Computed values

Q: What does r2SCAN give for LaAu3Al in No. 194 (remark: elastically unstable)?
A: The elastic stiffness constant C11 is 91.8 GPa, the elastic stiffness constant C12 is 144 GPa, the elastic stiffness constant C13 is 72.7 GPa, the elastic stiffness constant C33 is 133 GPa and the elastic stiffness constant C44 is 22.5 GPa.

Q: What does r2SCAN give for Zr4N in Pm-3m?
A: The elastic stiffness constant C11 is 208 GPa, the elastic stiffness constant C12 is 102 GPa and the elastic stiffness constant C44 is 89.8 GPa.

Q: What does r2SCAN give for La3Sc2Ga4 in No. 12?
A: The elastic stiffness constant C44 is 41.1 GPa, the elastic stiffness constant C55 is 22.5 GPa, the elastic stiffness constant C66 is 45.3 GPa, the elastic stiffness constant C15 is 7.0 GPa, the elastic stiffness constant C25 is -2.4 GPa and the elastic stiffness constant C35 is -3.2 GPa.

Q: What does r2SCAN give for CaZrO3 in Cmcm?
A: The elastic stiffness constant C11 is 381 GPa, the elastic stiffness constant C12 is 59.1 GPa, the elastic stiffness constant C13 is 47.3 GPa, the elastic stiffness constant C22 is 222 GPa, the elastic stiffness constant C23 is 112 GPa and the elastic stiffness constant C33 is 301 GPa.

Q: What does r2SCAN give for CaNi2Sn2 in No. 12?
A: The elastic stiffness constant C44 is 32.7 GPa, the elastic stiffness constant C55 is 31.9 GPa, the elastic stiffness constant C66 is 18.9 GPa, the elastic stiffness constant C15 is -7.0 GPa, the elastic stiffness constant C25 is 3.3 GPa and the elastic stiffness constant C35 is -8.9 GPa.

Task: estimate the r2SCAN result for CoRu in No. 51.
Answer: elastic stiffness constant C11 495 GPa, elastic stiffness constant C12 155 GPa, elastic stiffness constant C13 126 GPa, elastic stiffness constant C22 382 GPa, elastic stiffness constant C23 185 GPa and elastic stiffness constant C33 437 GPa

Q: What does r2SCAN give for Ba2La3Si7 in No. 189?
A: The elastic stiffness constant C11 is 111 GPa, the elastic stiffness constant C12 is 38.2 GPa, the elastic stiffness constant C13 is 40.6 GPa, the elastic stiffness constant C33 is 75.0 GPa and the elastic stiffness constant C44 is 33.8 GPa.

Task: estimate the r2SCAN result for Zr3MnAl3Si2 in No. 189.
Answer: elastic stiffness constant C11 210 GPa, elastic stiffness constant C12 71.1 GPa, elastic stiffness constant C13 94.0 GPa, elastic stiffness constant C33 207 GPa and elastic stiffness constant C44 105 GPa